Calculated properties

With r²SCAN+rVV10 with HSE06 band edges, we obtain for stannite Ag₂ZnSnS₄ (001) with a trigonal CaMg₂Sb₂ (0001) overlayer a VBM of the film relative to the substrate of 1.41 eV and a CBM of the film relative to the substrate of 1.26 eV.
With r²SCAN+rVV10, we obtain for a film of orthorhombic SnS (100) on cubic Gd₂O₃ (110) a work of separation per unit area of 0.69 J m-2, a minimum interfacial distance of 2.12 Å and an interface dipole (ID) of 1.23 eV.
With DFT (r2SCAN), we obtain for an amorphous Dy₀.₇Y₀.₃O₁.₅ gate dielectric on GaN (remark: a learned potential made the glass) an insulator density of 7.115 g/cm3 and an optical permittivity of the dielectric of 3.775.
Calculations on the YGa₆/Si (111) metal-semiconductor junction with r²SCAN with HSE06 band edges (remark: this method failed its lab check) yield a ΦBn of 0.40 eV and a ΦBp of 0.71 eV.
With r²SCAN+rVV10 with HSE06 band edges, we obtain for monoclinic Lu₂SiO₅ (201̄) with a monoclinic Cu₂GeS₃ (010) overlayer a VBM of the film relative to the substrate of 3.44 eV and a CBM of the film relative to the substrate of -1.85 eV.
With DFT (r2SCAN), we obtain for the YPd₃/β-Ga₂O₃ (001) metal-semiconductor junction a γ_int of -0.27 J m-2.
Calculations on a film of tetragonal Y₂BiO₂ (101) on cubic Y₂O₃ (110) with r²SCAN+rVV10 yield a minimum interfacial distance of 2.12 Å and an interface dipole (ID) of 0.23 eV.
With r²SCAN+rVV10, we obtain for a film of cubic ZnSe₂ (110) on rhombohedral RbHoO₂ (0001) a work of separation per unit area of 0.45 J m-2, a minimum interfacial distance of 3.31 Å and an interface dipole (ID) of 3.66 eV.
Calculations on a film of cubic NiAl (111) on monoclinic AlNbO₄ (001) with r²SCAN+rVV10 yield a minimum interfacial distance of 1.87 Å and an interface dipole (ID) of 0.75 eV.
With r²SCAN with HSE06 band edges, we obtain for the Yb/In₂AsP (110) metal-semiconductor junction (remark: this method failed a lab check: a barrier's change between two contacts on one III–V crystal; this method failed a lab check: a barrier's change between two nitrides or other such compounds on Si or Ge) a ΦBn of -0.36 eV and a ΦBp of 1.11 eV.
With r²SCAN+rVV10 with HSE06 band edges, we obtain for tetragonal Li₂CN₂ (101) with a SiO₂ (100) [P4₁2₁2] overlayer a VBM of the film relative to the substrate of -2.53 eV and a CBM of the film relative to the substrate of 0.11 eV.
Calculations on the V₃Ge/ZnTe (001) metal-semiconductor junction with DFT (r2SCAN) yield a γ_int of 1.29 J m-2.
Calculations on the VSb₂/GaN (0001̄) metal-semiconductor junction with DFT (r2SCAN) yield a γ_int of 0.76 J m-2.
With r²SCAN+rVV10 with HSE06 band edges, we obtain for trigonal SrZn₂As₂ (101̄1) with a P-AuBr (001) overlayer a VBM of the film relative to the substrate of -1.99 eV and a CBM of the film relative to the substrate of -0.57 eV.
With r²SCAN+rVV10 with HSE06 band edges, we obtain for monoclinic Ta₂O₅ (110) with a tetragonal BaO₂ (001) overlayer a VBM of the film relative to the substrate of 0.44 eV and a CBM of the film relative to the substrate of -0.39 eV.
With r²SCAN+rVV10, we obtain for single-layer h-BN on a NbC (100) electrode a rigid work of separation of 0.411 J m-2, an interface distance d of 3.381 Å, a work function Φ of the contact of 3.675 eV and a vacuum level with the sheet relative to that without it of -0.473 eV.